formula; system; functional; remark; result
dissociation of adsorbed MoO₂I₂ into adsorbed MoOI₂ and O on Si-precovered Mo(321) (5.4 Si atoms per nm²); simulation cell of 1.11 nm² in the surface plane; harmonic transition-state theory on RPBE//rev-vdW-DF2; may be too fast, as any rise to the separated fragments isn't counted; log10 of the reaction probability per gas-surface collision at 300 °C 0.0
amorphous 1:3:2 indium-gallium-zinc oxide; O atom (bonded to 2 Ga and 2 Zn at 1.83 to 2.24 Å), quenched, defect-free, sample ID 8; r2SCAN meta-GGA; "such values missed their lab check; a learned potential made the glass"; "¹⁷O quadrupole coupling constant (C_Q) 2.72 MHz; EFG tensor asymmetry 0.61"